First-principles data

C18H22MgO14 [P-1]; r2SCAN+rVV10; mean Bader basin volume (Mg) 4.6 Å³; mean Bader basin volume (H) 4.1 Å³; mean Bader basin volume (C) 8.7 Å³; mean Bader basin volume (O) 16.0 Å³
intermetallic La3Cu2In7 [Cmmm]; r²SCAN; mean Bader basin volume (La) 24.8 Å³; mean Bader basin volume (Cu) 18.9 Å³; mean Bader basin volume (In) 27.5 Å³
magnesium plutonium fluoride (MgPuF5) [C2/c]; r2SCAN+U; mean Bader basin volume (Mg) 4.5 Å³; mean Bader basin volume (Pu) 18.6 Å³; mean Bader basin volume (F) 16.5 Å³
intermetallic Hf4ZrRu5 [P4/mmm]; r²SCAN; mean Bader basin volume (Hf) 12.8 Å³; mean Bader basin volume (Zr) 12.9 Å³; mean Bader basin volume (Ru) 21.0 Å³
intermetallic BaSrMg2Bi4 [I4mm]; r2SCAN+rVV10; mean Bader basin volume (Ba) 29.7 Å³; mean Bader basin volume (Sr) 21.6 Å³; mean Bader basin volume (Mg) 8.0 Å³; mean Bader basin volume (Bi) 48.7 Å³
C18H18FNO [P-1]; r2SCAN+rVV10; mean Bader basin volume (C) 9.5 Å³; mean Bader basin volume (H) 6.4 Å³; mean Bader basin volume (O) 13.4 Å³; mean Bader basin volume (N) 12.6 Å³; mean Bader basin volume (F) 16.7 Å³
thallium neptunium selenide (Tl8NpSe6) [R-3]; r2SCAN+rVV10; mean Bader basin volume (Tl) 32.5 Å³; mean Bader basin volume (Np) 20.9 Å³; mean Bader basin volume (Se) 31.9 Å³
intermetallic La3Y2Ag3 [Immm]; r²SCAN; mean Bader basin volume (La) 26.7 Å³; mean Bader basin volume (Y) 26.2 Å³; mean Bader basin volume (Ag) 32.5 Å³
barium hafnium iridium oxide (Ba2HfIrO6) [Fm-3m]; r²SCAN; mean Bader basin volume (Ba) 21.2 Å³; mean Bader basin volume (Hf) 9.7 Å³; mean Bader basin volume (Ir) 11.9 Å³; mean Bader basin volume (O) 12.1 Å³
intermetallic YMg4Cu2 [P42/mnm]; r²SCAN; mean Bader basin volume (Y) 18.5 Å³; mean Bader basin volume (Mg) 10.0 Å³; mean Bader basin volume (Cu) 41.5 Å³
Pt3Zn4 [R-3m]; r²SCAN; mean Bader basin volume (Pt) 19.8 Å³; mean Bader basin volume (Zn) 12.0 Å³
La4AuGeO [Cmcm]; r²SCAN; mean Bader basin volume (La) 24.7 Å³; mean Bader basin volume (Au) 39.6 Å³; mean Bader basin volume (Ge) 38.5 Å³; mean Bader basin volume (O) 13.0 Å³